First-principles data

bare Rh(111), N atom (in H3N2; bonded to H and N, and to 2 Rh of the surface) of the adsorbed product of the step N2H4 → NHNH2* + H* (N2H4 dissociates at a bond to H), coverage 1.01 per nm² / r2SCAN ΔSCF on r2SCAN+rVV10 geometries (remark: not checked against measurements; the product may have lower forms) / core-level N 1s binding-energy shift (relative to N bonded to 2 H and N in gaseous N2H4, after adding the adsorbate-free surface's work function) -1.55 eV / initial-state part of the N 1s shift (relative to N bonded to 2 H and N in gaseous N2H4, after adding the adsorbate-free surface's work function) 2.91 eV / final-state (screening) part of the N 1s shift (relative to N bonded to 2 H and N in gaseous N2H4, after adding the adsorbate-free surface's work function) -4.46 eV
beta-silicon nitride, Ge-vacancy pair (Ge_Si–V_N), charge -3, on the N site with 3 Si at 1.73 to 1.74 Å, atom: N with 2 Si at 1.66 Å and 1 Ge at 2.24 Å, 1.9 Å from the defect / HSE06 ΔSCF on r2SCAN geometries (remark: such values missed their lab check) / core-level N 1s binding-energy shift (relative to the same site in the perfect crystal) -3.37 eV / core-level N 1s binding-energy shift (relative to the mean over N's sites in the perfect crystal) -3.27 eV
SiO2 on the polar planes of GaN, N atom (bonded to 1 Si at 1.84 Å and 3 Ga at 1.97 to 2.06 Å; 2.4 Å from the defect's centre; 0.3 Å into the GaN from the interface at the N face (000-1) of GaN) at interstitial H (charge -1; 2.0 Å into the GaN from the interface at the N face (000-1) of GaN) in a stack / r2SCAN ΔSCF on HSE06 geometries (remark: atoms' shifts narrowly missed their lab check; one small model of the interface) / core-level N 1s binding-energy shift (relative to the same atom without the defect) -1.01 eV
adsorbate-free Ir (111) facet, N atom (in C6H18N3Sn; bonded to 2 C and Sn) of reacted Sn(NMe2)4 (split into C6H18N3Sn (on Ir) and C2H6N (on Ir)), coverage 0.98 × 10¹⁴ cm⁻² / RPBE ΔSCF on r2SCAN+rVV10 geometries (remark: not checked against measurements; other products may be lower; the hole is probably overscreened in this small cell; a charge-transfer final state, so the main line may lie higher) / core-level N 1s binding-energy shift (relative to N bonded to 2 C and Sn in gaseous Sn(NMe2)4, after adding the adsorbate-free surface's work function) 0.08 eV
Si2N2O on Si(001), N atom (bonded to 3 Si at 1.73 to 1.78 Å; 0.4 Å into the Si from the interface) in a stack / PBEsol ΔSCF on HSE06 geometries (remark: atoms' shifts narrowly missed their lab check; one small model of the interface; includes this model's interface dipole) / core-level N 1s binding-energy shift (relative to the mean line inside the amorphous Si2N2O) -0.51 eV / initial-state part of the N 1s shift (relative to the mean line inside the amorphous Si2N2O) 0.21 eV / final-state (screening) part of the N 1s shift (relative to the mean line inside the amorphous Si2N2O) -0.72 eV
bare α-Al2O3 (0001) substrate, N atom (bonded to 3 Si, and to Al of the surface) of intact adsorbed trisilylamine, coverage 0.73 × 10¹⁴ cm⁻² / r2SCAN ΔSCF on r2SCAN+rVV10 geometries (remark: not checked against measurements; at best metastable, as a reacted form is lower) / core-level N 1s binding-energy shift (relative to N bonded to 3 Si in gaseous SiH3(NSi2H6)) -0.74 eV / initial-state part of the N 1s shift (relative to N bonded to 3 Si in gaseous SiH3(NSi2H6)) 0.36 eV / final-state (screening) part of the N 1s shift (relative to N bonded to 3 Si in gaseous SiH3(NSi2H6)) -1.10 eV
adsorbate-free W (110) facet, N atom (in C8H23N4Zr; bonded to 2 C and Zr, and to 2 W of the surface) of reacted Zr(NMe2)4 (split into C8H23N4Zr (on W) and H (on W)), coverage 0.88 × 10¹⁴ cm⁻² / RPBE ΔSCF on r2SCAN+rVV10 geometries (remark: not checked against measurements; other products may be lower) / core-level N 1s binding-energy shift (relative to N bonded to 2 C and Zr in gaseous Zr(NMe2)4, after adding the adsorbate-free surface's work function) 0.99 eV
rhombohedral LaAlO3 [R-3c], N on O's site, charge +3, atom: N with 2 O at 1.46 to 1.51 Å, 1 Al at 1.83 Å and 2 La at 2.41 to 2.66 Å, part of the defect / r2SCAN ΔSCF (remark: such values missed their lab check) / core-level N 1s binding-energy shift (relative to N on O's site at charge -1) 6.80 eV / initial-state part of the N 1s shift (relative to N on O's site at charge -1) 6.11 eV / final-state (screening) part of the N 1s shift (relative to N on O's site at charge -1) 0.69 eV
Al2O3 layer on the (0001) surface of Al0.25Ga0.75N, N atom (bonded to 1 H at 1.02 Å, 1 Al at 1.91 Å and 2 Ga at 1.96 to 1.97 Å; 1.1 Å into the Al0.25Ga0.75N from the interface at the N face (000-1) of Al0.25Ga0.75N) in a stack / HSE06 ΔSCF (remark: atoms' shifts narrowly missed their lab check; one small model of the interface; the glass has partly ordered) / core-level N 1s binding-energy shift (relative to the mean line inside the Al0.25Ga0.75N) 0.86 eV
α-cristobalite SiO2(101) surface with 4.9 single silanol groups per nm², N atom (in C6H19N3OTa; bonded to 2 C and Ta; N-C 1.46 Å, N-Ta 1.98 Å; one of 2 alike) of the adsorbed product of the step O-Ta(NMe2)4* + H2O → O-Ta(NMe2)3(OH)* + HNMe2 (earlier: Ta(NMe2)5 binds at O-H and loses NMe2 as HNMe2), coverage 0.61 × 10¹⁴ cm⁻² / HSE06 ΔSCF on r2SCAN+rVV10 geometries (remark: not checked against measurements; the product may have lower forms) / core-level N 1s binding-energy shift (relative to N bonded to 2 C and Ta in gaseous Ta(NMe2)5, the mean over its unlike such atoms) 1.17 eV
4H-SiC(11-20) surface covered with nitrided SiO2, N atom (bonded to 3 Si at 1.76 to 1.78 Å; 1.8 Å from the defect's centre; 0.9 Å into the 4H-SiC from the interface) at a Si dangling bond (backed by two C and one N) (charge 0; spin moment 1 μB; 0.7 Å into the 4H-SiC from the interface) in a stack / PBEsol ΔSCF on HSE06 geometries (remark: atoms' shifts narrowly missed their lab check; one small model of the interface; the mean of any spin-split line) / core-level N 1s binding-energy shift (relative to the same atom without the defect) -0.02 eV
distorted cubic TaN(100) without adsorbates, N atom (bonded to 2 C and Si, and to Ta of the surface; one of 2 alike) of intact adsorbed SiMe2(NMe2)2, coverage 0.65 × 10¹⁴ cm⁻² / RPBE ΔSCF on r2SCAN+rVV10 geometries (remark: not checked against measurements; the thin slab distorts; the surface is metastable, as it has a lower form; partly dissociated, with a bond stretched by over 18%; the slab is probably too thin, so it may be 0.4 eV off; the hole is probably overscreened in this small cell) / core-level N 1s binding-energy shift (relative to N bonded to 2 C and Si in gaseous SiMe2(NMe2)2, after adding the adsorbate-free surface's work function) -1.08 eV